DFT results

## Si vacancy with added H near the interface of SiO2 on 4H-SiC(11-20), 4H-SiC side, 2.3 Å from interface no. 1
r2SCAN results
remark: one site in one model; the passivant doesn't stay bonded at the defect; the defect moves or rebonds away from this site; its rebonding leaves an atom further out short of a bond; its depth differs with its charge; the same calculation in HSE06 missed its lab check
Et − Ev (+2/+1), 4H-SiC: 0.23 eV
Et − Ev (+1/0), 4H-SiC: 1.21 eV
Et − Ev (0/-1), 4H-SiC: 1.62 eV